- orthorhombic barium titanium oxide (Ba$_4$Ti$_3$O$_{10}$) (No. 42): r²SCAN frequency of the most intense Raman mode 293 1/cm, area % of the strongest Raman peak 20, scattering efficiency of the strongest Raman line 830 ×10⁻⁹ per cm per sr, sum of the scattering efficiencies of all Raman lines 4100 ×10⁻⁹ per cm per sr, average high-frequency dielectric constant ε$_∞$ 4.99
- triclinic ZnInGaSe$_2$S$_2$ (No. 1): r²SCAN frequency of the most intense Raman mode 166 1/cm, area % of the strongest Raman peak 38, scattering efficiency of the strongest Raman line 1400 ×10⁻⁹ per cm per sr, sum of the scattering efficiencies of all Raman lines 3600 ×10⁻⁹ per cm per sr, average high-frequency dielectric constant ε$_∞$ 6.03
- KHTeOF4 (P21): r²SCAN frequency of the most intense Raman mode 490 1/cm, area % of the strongest Raman peak 17, scattering efficiency of the strongest Raman line 41 ×10⁻⁹ per cm per sr, sum of the scattering efficiencies of all Raman lines 240 ×10⁻⁹ per cm per sr, average high-frequency dielectric constant ε$_∞$ 2.24
- Li3NbO4 (Pmn21): r²SCAN frequency of the most intense Raman mode 817 1/cm, area % of the strongest Raman peak 47, scattering efficiency of the strongest Raman line 130 ×10⁻⁹ per cm per sr, sum of the scattering efficiencies of all Raman lines 270 ×10⁻⁹ per cm per sr, average high-frequency dielectric constant ε$_∞$ 3.07
- hexagonal ordered W$_{0.5}$Mo$_{0.5}$Se$_2$ (No. 187): r²SCAN+rVV10 and r²SCAN frequency of the most intense Raman mode 253 1/cm, area % of the strongest Raman peak 55, scattering efficiency of the strongest Raman line 2400 ×10⁻⁹ per cm per sr, sum of the scattering efficiencies of all Raman lines 4400 ×10⁻⁹ per cm per sr, average high-frequency dielectric constant ε$_∞$ 12.30
- α-MoO$_3$ (No. 62): r²SCAN+rVV10 and r²SCAN frequency of the most intense Raman mode 786 1/cm, area % of the strongest Raman peak 48, scattering efficiency of the strongest Raman line 4100 ×10⁻⁹ per cm per sr, sum of the scattering efficiencies of all Raman lines 8600 ×10⁻⁹ per cm per sr, average high-frequency dielectric constant ε$_∞$ 5.06; vs lab value: electronic permittivity 5 (300 K, average over directions)
- CaC$_2$-III (No. 12): r²SCAN frequency of the most intense Raman mode 1921 1/cm, area % of the strongest Raman peak 31, scattering efficiency of the strongest Raman line 450 ×10⁻⁹ per cm per sr, sum of the scattering efficiencies of all Raman lines 1500 ×10⁻⁹ per cm per sr, average high-frequency dielectric constant ε$_∞$ 3.67
- hexagonal barium platinum zirconium oxide (Ba$_3$Pt$_2$ZrO$_9$) (No. 194): r²SCAN frequency of the most intense Raman mode 675 1/cm, area % of the strongest Raman peak 32, scattering efficiency of the strongest Raman line 560 ×10⁻⁹ per cm per sr, sum of the scattering efficiencies of all Raman lines 1800 ×10⁻⁹ per cm per sr, average high-frequency dielectric constant ε$_∞$ 5.16
- orthorhombic KBePO$_4$ (No. 33): r²SCAN frequency of the most intense Raman mode 1013 1/cm, area % of the strongest Raman peak 23, scattering efficiency of the strongest Raman line 17 ×10⁻⁹ per cm per sr, sum of the scattering efficiencies of all Raman lines 74 ×10⁻⁹ per cm per sr, average high-frequency dielectric constant ε$_∞$ 2.40
- tetragonal magnesium indium telluride (MgIn$_2$Te$_4$) (No. 82): r²SCAN+rVV10 and r²SCAN frequency of the most intense Raman mode 95 1/cm, area % of the strongest Raman peak 50, scattering efficiency of the strongest Raman line 10000 ×10⁻⁹ per cm per sr, sum of the scattering efficiencies of all Raman lines 21000 ×10⁻⁹ per cm per sr, average high-frequency dielectric constant ε$_∞$ 7.54
- monoclinic Cu$_2$CdSiSe$_2$S$_2$ (No. 5): r²SCAN frequency of the most intense Raman mode 302 1/cm, area % of the strongest Raman peak 31, scattering efficiency of the strongest Raman line 3000 ×10⁻⁹ per cm per sr, sum of the scattering efficiencies of all Raman lines 9600 ×10⁻⁹ per cm per sr, average high-frequency dielectric constant ε$_∞$ 7.55
- CaZnO2 (Pnma): r²SCAN frequency of the most intense Raman mode 432 1/cm, area % of the strongest Raman peak 33, scattering efficiency of the strongest Raman line 77 ×10⁻⁹ per cm per sr, sum of the scattering efficiencies of all Raman lines 230 ×10⁻⁹ per cm per sr, average high-frequency dielectric constant ε$_∞$ 4.02
- rhombohedral IrNb$_3$(PO$_4$)$_6$ (No. 146): r²SCAN frequency of the most intense Raman mode 1235 1/cm, area % of the strongest Raman peak 50, scattering efficiency of the strongest Raman line 7500 ×10⁻⁹ per cm per sr, sum of the scattering efficiencies of all Raman lines 15000 ×10⁻⁹ per cm per sr, average high-frequency dielectric constant ε$_∞$ 3.86
- monoclinic Cu$_2$ZnSiTeS$_3$ (No. 8): r²SCAN frequency of the most intense Raman mode 324 1/cm, area % of the strongest Raman peak 38, scattering efficiency of the strongest Raman line 3000 ×10⁻⁹ per cm per sr, sum of the scattering efficiencies of all Raman lines 8000 ×10⁻⁹ per cm per sr, average high-frequency dielectric constant ε$_∞$ 7.71
- hexagonal Sr$_4$OBr$_6$ (No. 186): r²SCAN+rVV10 and r²SCAN frequency of the most intense Raman mode 98 1/cm, area % of the strongest Raman peak 18, scattering efficiency of the strongest Raman line 14 ×10⁻⁹ per cm per sr, sum of the scattering efficiencies of all Raman lines 79 ×10⁻⁹ per cm per sr, average high-frequency dielectric constant ε$_∞$ 3.31
- tetragonal cadmium beryllium selenide (Cd$_4$BeSe$_5$) (No. 82): r²SCAN+rVV10 and r²SCAN frequency of the most intense Raman mode 77 1/cm, area % of the strongest Raman peak 29, scattering efficiency of the strongest Raman line 640 ×10⁻⁹ per cm per sr, sum of the scattering efficiencies of all Raman lines 2200 ×10⁻⁹ per cm per sr, average high-frequency dielectric constant ε$_∞$ 6.37